Calculated properties

- aqueous cleavage of the B-N bond of B(OH)2-NHBH2 (a cluster model of boron nitride) by acid hydrolysis with H3O⁺, 3 further explicit waters, etchant at 1 mol/L, associative path: ωB97M-V/C-PCM//B3LYP-D4 (remark: this method missed its lab check; the change with temperature is unreliable; probably too high, as the hydronium must stay beside the bond) log10 of the reaction rate per bond in 1/s from the Eyring equation at 80 °C with 1 M etchant -5.1, log10 of the reaction rate per bond in 1/s from the Eyring equation at 160 °C with 1 M etchant -3.6
- the aqueous cleavage of the Si-H bond of Si(SiH3)(PH2)(OH)-H (a cluster model of silicon with phosphorus) by F⁻, 3 further explicit waters, etchant at 1 mol/L, associative path: r²SCAN-D4/SMD//B3LYP-D4 (remark: this method missed its lab check; the change with temperature is unreliable; rough, as its top isn't a saddle) log10 of the reaction rate per bond in 1/s from the Eyring equation at 80 °C with 1 M etchant 0.6